1. FeRuPt₂ [P4/mmm, No. 123]: optB88-vdW (remark: doubtful: it includes the strain energy of another functional's geometry) excess enthalpy over a mechanical mixture of P4/mmm FePt and P4/mmm RuPt 34.87 meV atom⁻¹